First-principles data

interstitial H near the interface of Al2O3 on As-terminated In0.5Ga0.5As(001), 1.3 Å into the In0.5Ga0.5As from interface 2, the lower As-terminated (001) face of In0.5Ga0.5As against Al2O3, bonded to 1 As at charge +1, bonded to 1 As at charge -1 by r²SCAN (remark: one site in one model; one charge is only metastable; not converged with the cell's size; the same calculation in HSE06 missed its lab check) → +1/-1 trap level above the In₀.₅Ga₀.₅As valence band edge 0.50 eV